Computed values

| formula | space group | method | absolute RPA energy difference between the ferromagnetic state and the lowest-energy competing magnetic order [meV per magnetic atom] |
|---|---|---|---|
| manganese ferrite (MnFe2O4) | Cmcm | derived from the RPA on the spins' coupling (on r2SCAN+U's orbitals) | 128 |
| Ni7Fe22O40 | P-1 | derived from the RPA on the spins' coupling (on r2SCAN+U's orbitals) | 225 |